formula, symmetry, system, functional, result
As2Ge2Te5, "P-3m1, no. 164", at a pressure of 1.5 GPa, rev-vdW-DF2, volumetric strain -3.056 %
BaHfO6SrZr, "F-43m, no. 216", -, HSE06@PBE, "calculated direct gap Eg,dir 5.291 eV"